{"compound": "Cr5Rh6Pd", "space_group": "Immm", "method": "DFT (r2SCAN)", "nearest-neighbour bond length d(Cr–Rh) [angstrom]": 2.63, "nearest-neighbour bond length d(Rh–Pd) [angstrom]": 2.70}
{"compound": "KTlSn2Cl6", "space_group": "C2/c", "method": "r²SCAN+rVV10", "nearest-neighbour bond length d(Sn–Cl) [angstrom]": 2.59, "nearest-neighbour bond length d(K–Cl) [angstrom]": 3.14, "nearest-neighbour bond length d(Tl–Cl) [angstrom]": 3.21}
{"compound": "Rb2PdCl3F", "space_group": "Amm2", "method": "r²SCAN+rVV10", "nearest-neighbour bond length d(Pd–F) [angstrom]": 2.02, "nearest-neighbour bond length d(Pd–Cl) [angstrom]": 2.27, "nearest-neighbour bond length d(Rb–F) [angstrom]": 2.88}
{"compound": "Ba2ScNpS6", "space_group": "P21/c", "method": "r²SCAN+rVV10", "nearest-neighbour bond length d(Sc–S) [angstrom]": 2.55, "nearest-neighbour bond length d(Np–S) [angstrom]": 2.59, "nearest-neighbour bond length d(Ba–S) [angstrom]": 3.16}
{"compound": "Ca2Pt3In", "space_group": "R-3m", "method": "DFT (r2SCAN)", "nearest-neighbour bond length d(Pt–In) [angstrom]": 2.71, "nearest-neighbour bond length d(Ca–Pt) [angstrom]": 3.18}
{"compound": "Pt2MnGe", "space_group": "Cmcm", "method": "DFT (r2SCAN)", "nearest-neighbour bond length d(Pt–Ge) [angstrom]": 2.47, "nearest-neighbour bond length d(Pt–Mn) [angstrom]": 2.78}
{"compound": "TlSrSeBr", "space_group": "R3m", "method": "r²SCAN+rVV10", "nearest-neighbour bond length d(Sr–Se) [angstrom]": 3.05, "nearest-neighbour bond length d(Sr–Br) [angstrom]": 3.10, "nearest-neighbour bond length d(Tl–Se) [angstrom]": 3.13}
{"compound": "WMo3", "space_group": "Cmcm", "method": "DFT (r2SCAN)", "d_NN(Mo–Mo) [angstrom]": 2.73, "nearest-neighbour bond length d(W–Mo) [angstrom]": 2.73}
{"compound": "Rb3Ba2RuO6", "space_group": "C2/m", "method": "DFT (r2SCAN)", "nearest-neighbour bond length d(Ru–O) [angstrom]": 2.02, "nearest-neighbour bond length d(Ba–O) [angstrom]": 2.65, "nearest-neighbour bond length d(Rb–O) [angstrom]": 2.76}
{"compound": "Li2UPu3S6", "space_group": "C2/m", "method": "DFT (r2SCAN)", "nearest-neighbour bond length d(Li–S) [angstrom]": 2.63, "nearest-neighbour bond length d(Pu–S) [angstrom]": 2.80, "nearest-neighbour bond length d(U–S) [angstrom]": 2.80}
{"compound": "Ir2CuSn4", "space_group": "R-3m", "method": "DFT (r2SCAN)", "nearest-neighbour bond length d(Ir–Cu) [angstrom]": 2.60, "nearest-neighbour bond length d(Ir–Sn) [angstrom]": 2.67}
{"compound": "Rb3Ba2NpTe6", "space_group": "C2/m", "method": "r²SCAN+rVV10", "nearest-neighbour bond length d(Np–Te) [angstrom]": 3.05, "nearest-neighbour bond length d(Ba–Te) [angstrom]": 3.46, "nearest-neighbour bond length d(Rb–Te) [angstrom]": 3.59}
{"compound": "Cr4GaGeC2", "space_group": "P-6m2", "method": "DFT (r2SCAN)", "nearest-neighbour bond length d(Cr–C) [angstrom]": 2.01, "nearest-neighbour bond length d(Cr–Ge) [angstrom]": 2.65, "nearest-neighbour bond length d(Cr–Ga) [angstrom]": 2.69}
{"compound": "Sr2CaLa", "space_group": "P4mm", "method": "DFT (r2SCAN)", "nearest-neighbour bond length d(Ca–La) [angstrom]": 3.81, "d_NN(Sr–Sr) [angstrom]": 3.99}
{"compound": "ZrRhIrSn", "space_group": "I-4m2", "method": "DFT (r2SCAN)", "nearest-neighbour bond length d(Rh–Sn) [angstrom]": 2.84, "nearest-neighbour bond length d(Zr–Ir) [angstrom]": 2.84, "nearest-neighbour bond length d(Zr–Rh) [angstrom]": 2.84}
{"compound": "TlGdI4", "space_group": "P-1", "method": "r²SCAN+rVV10", "nearest-neighbour bond length d(Gd–I) [angstrom]": 3.03, "nearest-neighbour bond length d(Tl–I) [angstrom]": 3.41}
{"compound": "Hg2AsF6", "space_group": "C2/m", "method": "r²SCAN+rVV10", "nearest-neighbour bond length d(As–F) [angstrom]": 1.74, "d_NN(Hg–Hg) [angstrom]": 2.68}
{"compound": "La2Ni4Sb3P", "space_group": "P-4m2", "method": "DFT (r2SCAN)", "nearest-neighbour bond length d(Ni–P) [angstrom]": 2.45, "nearest-neighbour bond length d(Ni–Sb) [angstrom]": 2.45, "nearest-neighbour bond length d(La–Sb) [angstrom]": 3.27}
{"compound": "PmBiO4", "space_group": "C2/c", "method": "DFT (r2SCAN)", "nearest-neighbour bond length d(Bi–O) [angstrom]": 2.03, "nearest-neighbour bond length d(Pm–O) [angstrom]": 2.36}
{"compound": "Tl2Ce2NpS6", "space_group": "C2/m", "method": "r²SCAN+rVV10", "nearest-neighbour bond length d(Np–S) [angstrom]": 2.71, "nearest-neighbour bond length d(Ce–S) [angstrom]": 2.83, "nearest-neighbour bond length d(Tl–S) [angstrom]": 3.21}
{"compound": "Sr2YPdO6", "space_group": "P21/c", "method": "DFT (r2SCAN)", "nearest-neighbour bond length d(Pd–O) [angstrom]": 1.97, "nearest-neighbour bond length d(Y–O) [angstrom]": 2.20, "nearest-neighbour bond length d(Sr–O) [angstrom]": 2.55}
{"compound": "Y3Zr2NbN6", "space_group": "C2/m", "method": "DFT (r2SCAN)", "nearest-neighbour bond length d(Nb–N) [angstrom]": 2.28, "nearest-neighbour bond length d(Zr–N) [angstrom]": 2.28, "nearest-neighbour bond length d(Y–N) [angstrom]": 2.40}
{"compound": "RbMg4Tl5", "space_group": "P4/mmm", "method": "DFT (r2SCAN)", "nearest-neighbour bond length d(Mg–Tl) [angstrom]": 3.15, "d_NN(Rb–Rb) [angstrom]": 3.73}
{"compound": "Ba8Pt3Si43", "space_group": "R32", "method": "DFT (r2SCAN)", "d_NN(Si–Si) [angstrom]": 2.32, "nearest-neighbour bond length d(Pt–Si) [angstrom]": 2.35, "nearest-neighbour bond length d(Ba–Si) [angstrom]": 3.26}
{"compound": "K2Mn3S4", "space_group": "P2/c", "method": "DFT (r2SCAN)", "nearest-neighbour bond length d(Mn–S) [angstrom]": 2.39, "nearest-neighbour bond length d(K–S) [angstrom]": 3.31}
{"compound": "CaNiPt", "space_group": "Imma", "method": "DFT (r2SCAN)", "d_NN(Ni–Ni) [angstrom]": 2.54, "nearest-neighbour bond length d(Ni–Pt) [angstrom]": 2.60, "nearest-neighbour bond length d(Ca–Ni) [angstrom]": 2.99}
{"compound": "Ti6InSb", "space_group": "Amm2", "method": "DFT (r2SCAN)", "d_NN(Ti–Ti) [angstrom]": 2.77, "nearest-neighbour bond length d(Ti–In) [angstrom]": 2.86, "nearest-neighbour bond length d(Ti–Sb) [angstrom]": 2.87}
{"compound": "La3YPd12", "space_group": "P4/mmm", "method": "DFT (r2SCAN)", "d_NN(Pd–Pd) [angstrom]": 2.89, "nearest-neighbour bond length d(Y–Pd) [angstrom]": 2.89, "nearest-neighbour bond length d(La–Pd) [angstrom]": 2.95}
{"compound": "CaNiRuGe2", "space_group": "I-4m2", "method": "DFT (r2SCAN)", "nearest-neighbour bond length d(Ni–Ge) [angstrom]": 2.40, "nearest-neighbour bond length d(Ru–Ge) [angstrom]": 2.40, "nearest-neighbour bond length d(Ca–Ge) [angstrom]": 3.15}
{"compound": "MoCr2B4", "space_group": "Immm", "method": "DFT (r2SCAN)", "d_NN(B–B) [angstrom]": 1.77, "nearest-neighbour bond length d(Cr–B) [angstrom]": 2.18, "nearest-neighbour bond length d(Mo–B) [angstrom]": 2.35}
{"compound": "Rb2TlNi2F7", "space_group": "I4/mmm", "method": "r²SCAN+U", "nearest-neighbour bond length d(Ni–F) [angstrom]": 2.00, "nearest-neighbour bond length d(Rb–F) [angstrom]": 2.85, "nearest-neighbour bond length d(Tl–F) [angstrom]": 2.89}
{"compound": "Hf4GaC3", "space_group": "P63/mmc", "method": "DFT (r2SCAN)", "nearest-neighbour bond length d(Hf–C) [angstrom]": 2.23, "nearest-neighbour bond length d(Hf–Ga) [angstrom]": 2.93}